Simulation summary

When a loss peak (mostly the O-H stretch of hydrogen-bonded OH bonded to Hf and Si) in the infrared difference spectrum (after less before, reacting groups only, field normal to the surface, 20 cm-1 line width) of the step O-HfI3* + H2S → O-HfI2(SH)* + HI (earlier: HfI4 binds at O-H and loses I as HI) on OH-terminated α-cristobalite SiO$_{2}$(101) with 4.9 single Si-OH groups per nm² (lateral cell size 1.6 nm²) is calculated with r2SCAN+rVV10 (remark: not checked against measurements; the product may have lower forms), the lost infrared intensity, normalised to one cell and quoted for a single line of matching height is 2.0 km/mol.